DFT results

Al_{Si} in HfSiC2 (space group P63mc) (under +0.8% of biaxial strain in the (0001) plane (on the ordered crystal's own axes), 1 in 8) was studied in PBEsol, where its substitution energy equals 0.81 eV.
Within WC, Cl substituting for B in MgBC (space group P-6m2) (25% Cl) (remark: doubtful: the average over energy may be far from the value at the Fermi level itself, and can even change the other way) is found to have a density of states within about 0.4 eV of the Fermi level of 0.006 states/eV per atom.
Within PET-OMat-S (machine-learned potential), a neutral C-on-Si antisite (site 3 of 7) in Si7C (space group Cm) (32-atom cell, C-rich) is found to have a formation energy of 2.40 eV.
Al substituting for Ti (site 1 of 2) in HfZrTi2O8 (space group Cm) (1 in 6) was studied in HSE06, where its calculated widest gap near the Fermi level equals 3.330 eV, its calculated gap between filled and empty levels equals 0.457 eV, its net spin moment of the cell equals 1 μB and its largest spin moment on one atom equals 0.282 μB.